Task: estimate the r2SCAN result for orthorhombic SrMg$_4$Au intermetallic (Pmma).
Answer: resistivity times mean free path along worst axis 32.6 ×10⁻¹⁶ Ω m²

Task: estimate the r2SCAN result for Mg2Pt3Sb (R-3m).
Answer: resistivity times mean free path along worst axis 25.9 ×10⁻¹⁶ Ω m²

Q: What does r2SCAN give for tetragonal YCuP$_2$ (yttrium copper phosphide) (P4/nmm)?
A: The resistivity times mean free path along worst axis is 293 ×10⁻¹⁶ Ω m².

Task: estimate the r2SCAN result for tetragonal ordered Pd$_3$Ga$_{0.5}$Al$_{0.5}$ (P4/mmm).
Answer: resistivity times mean free path along worst axis 10.8 ×10⁻¹⁶ Ω m²

Q: What does r2SCAN give for rhombohedral Y$_3$ThRu$_4$ intermetallic (R-3m)?
A: The resistivity times mean free path along worst axis is 15.8 ×10⁻¹⁶ Ω m².

Q: What does r2SCAN give for Hf2ZrGa4 (I4/mmm)?
A: The resistivity times mean free path along worst axis is 17.6 ×10⁻¹⁶ Ω m².

Task: estimate the r2SCAN result for tetragonal Ti$_4$FeRh$_5$ intermetallic (P4/mmm).
Answer: resistivity times mean free path along worst axis 32.4 ×10⁻¹⁶ Ω m² and spin polarisation of current -5 %

Task: estimate the r2SCAN result for hexagonal ordered Hf$_{0.5}$Zr$_{0.5}$P (P6$_3$mc).
Answer: resistivity times mean free path along worst axis 39.6 ×10⁻¹⁶ Ω m²

Task: estimate the r2SCAN result for BaEuCd4 (P6/mmm).
Answer: resistivity times mean free path along worst axis 34.5 ×10⁻¹⁶ Ω m²

Q: What does r2SCAN give for orthorhombic YbPtGe (ytterbium platinum germanide) (Pnma)?
A: The resistivity times mean free path along worst axis is 23.9 ×10⁻¹⁶ Ω m².

Q: What does r2SCAN give for LaFe12 (I4/mmm)?
A: The resistivity times mean free path along worst axis is 17.9 ×10⁻¹⁶ Ω m² and the spin polarisation of current is 50 %.

Q: What does r2SCAN give for orthorhombic CaLaAgSi$_3$ (calcium lanthanum silver silicide) (Fmmm)?
A: The resistivity times mean free path along worst axis is 40.5 ×10⁻¹⁶ Ω m².

Task: estimate the r²SCAN+rVV10 result for tetragonal SrLa$_2$AlO (strontium lanthanum aluminum oxide) (P4/mmm).
Answer: resistivity times mean free path along worst axis 35.3 ×10⁻¹⁶ Ω m²

Q: What does r2SCAN give for orthorhombic Hf$_2$Fe$_3$Ga$_4$ intermetallic (Fmmm)?
A: The resistivity times mean free path along worst axis is 28.0 ×10⁻¹⁶ Ω m² and the spin polarisation of current is 46 %.

Task: estimate the r2SCAN result for orthorhombic Ca$_7$Rh$_2$Au$_2$ intermetallic (Imm2).
Answer: resistivity times mean free path along worst axis 44.3 ×10⁻¹⁶ Ω m²

Task: estimate the r2SCAN result for orthorhombic Y$_6$Ni$_2$Rh intermetallic (Immm).
Answer: resistivity times mean free path along worst axis 44.6 ×10⁻¹⁶ Ω m²